Computed values

iridium (Ir) (Fm-3m), cleavage along a (111) plane doped with Sc at Ir sites, Sc areal density 3.91 nm⁻², i.e. 1 per 4 in-plane primitive cells, uncharged cell, interlayer spacing 2.22 Å at the cut / PBEsol on rescaled r²SCAN geometries (remark: the same calculation in r2SCAN missed its lab check) / change in relaxed work of separation per Sc atom (bulk-to-surface segregation energy, negative if embrittling) -0.35 eV / relative shift of the relaxed separation work from the pure-crystal value -4.1 %